First-principles data

the Ta-terminated rock-salt TaN(111) / CsCl-type RuAl(110) junction, listed from the bottom up, matched at 12:8 surface cells, strained by up to 2.2%, each crystal's close-packed rows turned from the last one's by 8° by DFT (r2SCAN) (remark: an idealized interface) => net QTAIM charge per unit area of the lower TaN 4.2 e/nm², net charge per unit area of the upper RuAl from Bader analysis -4.2 e/nm²
TaN(111)/Cu(111) contact (Ta-terminated rock-salt TaN, fcc Cu), layers listed bottom to top, 9:13 commensurate supercell, up to 1.2% strain, close-packed directions misaligned by 14° between successive crystals by DFT (r2SCAN) (remark: an idealized interface) => net QTAIM charge per unit area of the lower TaN 4.5 e/nm², top Cu net Bader charge per unit interface area -4.5 e/nm²